compound; system; theory; remark; average ICOHP(F–Al) (added F bound to 2 Al, one or more of which sit over 0.6 Å above it) [eV]; mean ICOBI bond order of F–Al bonds for an added F atom bound to 2 Al with at least one of them over 0.6 Å higher than itself
aluminum (110) surface, bare before adsorption, with 13.3 × 10¹⁴ F atoms/cm² adsorbed; A = 0.90 nm² per surface cell; r2SCAN+rVV10; "a rebuilt layer, which a real surface needn't reach; from a provisional projection"; -5.00; 0.37